First-principles data

revPBE gives Rb4VS4 (rubidium vanadium sulfide) [P-43m] a net moment of 0.11 μB/atom.
RPBE gives CuCo3 intermetallic [Cmmm] a volume of 11.5 Å³/atom.